Simulation summary

At the WC level, rock salt barium telluride (+2% equibiaxial strain in (110), other strain components zero) shows a m_h* (harmonic average over directions) of 0.381 m_e.